Computed values

Crystal & Space group & System & Method & Surface formation energy [J/m2] & experimental value \\
\hline
Li2VAlO4 & Pmmn & (100) surface, 10.1 Å film & PET-OMat-S (machine-learned potential) & 0.58 & - \\
anatase-type ZrO2 & I41/amd & (110) surface, 7.0 Å film & rigid-ion Morse (force field) & 2.67 & ZrO2 (monoclinic, P21/c): mean surface energy 2.9 J/m² (surface enthalpy, hydrated surface, averaged over facets, calorimetry on nanoparticles) \\
monoclinic ordered Hf$_{0.8}$Zr$_{0.2}$C & C2/m & (100) surface plane, 4.7 Å thick film & PET-MAD-S 1.6 (machine-learned potential) & 4.15 & - \\
trigonal GeSi$_3$C$_3$Sn & P3m1 & (11-20) surface plane, 8.5 Å thick film & PBE & 0.73 & - \\